Computed values

tetragonal LiSr2RuO6 (No. 87) / LDA (remark: doubtful) / ΔHf -2.3 eV atom⁻¹